## 1L Al2Se2Te (α-In2Se3 prototype, bottom→top Se-Al-Se-Al-Te), polar form = fourfold metal below, reversed form = fourfold metal above, evaluated at the polar form's lattice
DFT-r2SCAN results
remark: not checked against measurements
relative energy with respect to the polar structure: 80.30 meV per 5-atom cell
electrostatic potential offset of the upper vacuum from the lower vacuum: 1.923 V